Calculated properties

Q: What does mTASK give for ordered W0.5Mo0.5O3 [R3m] (-0.5% biaxial strain in the (0001) plane) (remark: doubtful)?
A: The mh* (harmonic average over directions) is 1.627 m0.

Task: estimate the DFT-PBEsol result for MoNa3O4 [I-42m] (remark: doubtful: the gap is so narrow that the bands may be inverted).
Answer: mh* (harmonic average over directions) 4.029 m0